Calculated properties

Compound; Symmetry; Method; Energy width ΔE of the hyperbolic window [eV]; Average interband ε₂ between 800 and 2500 nm
FeCoPt; P63/mmc; r2SCAN meta-GGA; 0.00; 25
HfTaCr; Imma; r2SCAN meta-GGA; 0.00; 39
BaMg6Au4; P-6m2; r2SCAN meta-GGA; 0.00; 52
AlCu2La2; P4/mbm, No. 127; r2SCAN meta-GGA; 0.00; 43